{"formula": "S-substituted N dangling bond (two Si neighbours) near the Si2N2O/Si(001) interface", "case": "0.4 Å into the a-Si2N2O from interface 1", "xc": "HISS", "remark": "one site in one model; one charge is only metastable; a nearby site is lower; a lower state of another sort isn't counted; includes a wider rearrangement of the stack; its depth differs with its charge; the same calculation in HSE06 missed its lab check", "energy of the +1/0 charge transition level above the valence-band maximum of silicon [eV]": -0.98}
{"formula": "an N vacancy near the interface of Si3N4 on Si(111)", "case": "1.2 Å into the amorphous Si3N4 from interface 1, at a site bonded to 3 Si", "xc": "hybrid DFT (HSE06)", "remark": "one site in one model; a metastable level; this method missed its lab check", "energy of the 0/-1 charge transition level above the valence-band maximum of silicon [eV]": 0.05, "depth of the (0/-1) transition level below the Si conduction band edge [eV]": 1.07, "0/-1 CTL referenced to the VBM of amorphous Si3N4 [eV]": 1.54, "trap level (0/-1) below E_C of a-Si3N4 [eV]": 2.90}